Ni1 Ti1 V3 Zr1 [R3m], with the lattice vectors of ZrTiV3Ir
functional: DFT (r2SCAN)
density of states within about 0.2 eV of the Fermi level: 1.010 states/eV per atom

Ge1 Si2 Sn1 [P2/m]
functional: DFT (r2SCAN)
volume: 24 Å³/atom

YSb [Pm-3m], on the lattice of LaSb
functional: vdW-DF-cx
density of states within about 0.2 eV of the Fermi level: 0.890 states/eV per atom

Ag1 Al2 Cu3 Ga2 Te8 [C2]
functional: PBEsol0
calculated smallest direct gap: 1.626 eV